| Crystal | Space group | Case | Functional | Remark | Work function φ [eV] |
|---|---|---|---|---|---|
| WAg | Cmme | (100)-oriented surface, slab thickness = 6.3 Å | v2-sregTM | - | 4.2 |
| VSn2 | - | film, in (0001) orientation,, slab thickness of about 7 Å | WC | - | 4.1 |
| La2RuSi | R3m | (11-20)-oriented surface, slab thickness = 4.2 Å | DFT (PBEsol) | - | 3.3 |
| Sc4PtCu2Ga | R-3m | (10-10)-oriented surface, slab thickness = 5.3 Å | HSE06 hybrid DFT | - | 3.4 |
| Lu2Cu2In | P4/mbm | (100)-oriented surface, slab thickness = 10.9 Å | DFT (PBEsol) | - | 3.4 |
| SrMg2Rh | R3m | (11-20) surface, 4.6 Å film | r2SCAN meta-GGA | - | 3.1 |
| Fe3Co2Ni3 | P4mm | (110) surface, 5.2 Å film | HSE06 hybrid DFT | - | 4.3 |
| Ru3B | Cmcm | (110)-oriented surface, slab thickness = 5.3 Å | r2SCAN meta-GGA | - | 4.4 |
| Sc4Ir3 | R-3m | (0001)-oriented surface, slab thickness = 21.9 Å | HSE12s | - | 2.9 |
| YbNi2P2 | I4/mmm | (100)-oriented surface, slab thickness = 11.5 Å | DFT (PBEsol) | - | 4.1 |
| Ca3Mg4Sc | P4/mmm | (110)-oriented surface, slab thickness = 13.4 Å | HSE06 hybrid DFT | - | 3.3 |
| Sc5RuAl4 | P4/mmm | (110)-oriented surface, slab thickness = 9.3 Å | r2SCAN meta-GGA | - | 3.7 |
| Sr2Au3Al6 | P-62m | (10-10)-oriented surface, slab thickness = 13.7 Å | r²SCAN+SOC | - | 3.2 |
| Hf5MoRu4 | P4/mmm | (110)-oriented surface, slab thickness = 4.5 Å | HSE06 hybrid DFT | - | 3.9 |
| RuAl2 | I4/mmm | (001) surface, 16.8 Å film | mTASK | - | 2.2 |
| Ir4Co | - | film, in (0001) orientation,, approximately 11 Å thick, {111} in cubic notation, with ruthenium replacing the outermost iridium | LDA+SOC | - | 5.4 |
| Hf2PdSi2 | C2/m | (100)-oriented surface, slab thickness = 13.4 Å | rev-vdW-DF2 | - | 4.2 |
| Y4SiAs2Se | I-4m2 | (100) surface, 8.6 Å film | SOGGA | - | 3.8 |
| Ca2Mg4Zn | R-3m | (0001)-oriented surface, slab thickness = 22.2 Å | DFT (PBEsol) | - | 3.8 |
| palladium sulfide | P6_3/mmc | (11-20)-oriented surface, slab thickness = 9.0 Å | DFT-LDA | - | 5.3 |
| La2NiAu2 | C2/m | (010)-oriented surface, slab thickness = 8.0 Å | TASK | - | 2.6 |
| VCoNi2Si5 | Imm2 | (100)-oriented surface, slab thickness = 7.6 Å | r2SCAN meta-GGA | - | 4.8 |
| Nb2NiGe2 | C2/m | (100)-oriented surface, slab thickness = 8.6 Å | r2SCAN meta-GGA | - | 4.3 |
| Nb3Au2 | - | film, in (110) orientation,, slab thickness of about 10 Å | r2SCAN meta-GGA | - | 4.7 |
| GeSiCSn | Pmm2 | (010)-oriented surface, slab thickness = 13.2 Å | r2SCAN meta-GGA | - | 4.3 |
| La2Mn2O3Se2 | I4/mmm | (100)-oriented surface, slab thickness = 8.1 Å | WC | not the ground state | 3.1 |
| ZrFe6Ge6 | P6/mmm | (10-11)-oriented surface, slab thickness = 11.3 Å | r2SCAN meta-GGA | not the ground state; doubtful | 4.5 |
| HfSbTe4 | C2/m | 2D slab, 2L | rVV10 | - | 5.4 |
| Ta2MoN3 | Pmc21 | (010) surface, 8.9 Å film | DFT (PBEsol) | - | 4.8 |
| Hf3Co2Cu | P4/mmm | (110) surface, 4.4 Å film | r2SCAN meta-GGA | - | 3.9 |
| Co3Ni2 | R-3m | (10-11)-oriented surface, slab thickness = 6.3 Å | DFT-LDA | - | 4.7 |
| CuCo2As2O8 | P-1 | (001)-oriented surface, slab thickness = 12.4 Å | DFT (PBEsol) | - | 6.0 |